According to r2SCAN on HSE06 geometries, a F–H defect pair (F_O–H_i) in cubic Y2O3 [Ia-3] (charge -1, spin 1/2, about C1 symmetry, nucleus: Y with 6 O at 2.25 to 2.37 Å, 3.74 Å from the atom with the most spin) (remark: hardly checked against measurements for such a metal; the orbital term is left out, and may be large; the isotropic part lacks core polarization) has an isotropic ⁸⁹Y hyperfine coupling a of -18.5 MHz and an axial ⁸⁹Y hyperfine coupling b (A∥ = a + 2b) of -2.89 MHz.